DFT results

Formula; System; Theory; Remark; out-of-plane electric field Ez inside the film (negative if antiparallel to P) [MV/cm]
parallel-plate capacitor of wurtzite-type Al0.67Sc0.33N(0001) with both Mo(110) plates grounded; 8 cation planes thick, ordered alloy with zigzag chains of the rarer cation, bcc Mo strained to fit the film, abrupt single-domain model, with Al in place of all the outermost cations at its top interface, polarized toward the top interface; LDA on r2SCAN+rVV10 geometries; not checked against measurements; 2.1